Simulation summary

Task: estimate the HSE06 result for K2LaBiSe4 (space group P2/m).
Answer: calculated minimum direct energy gap 2.55 eV

Q: What does r²SCAN give for Na4O(N3)2 (space group Cmce)?
A: The ρ is 1.98 g/cm^3, the energy above the convex hull of competing phases is 47 meV/atom and the E_coh per atom is 3.68 eV atom⁻¹.

Task: estimate the r²SCAN result for Pb2CdF6 (space group Immm).
Answer: net spin moment 0.00 μB/atom

Task: estimate the r²SCAN result for AuTiF6 (space group Cmmm).
Answer: average volume per atom 15.0 A^3/atom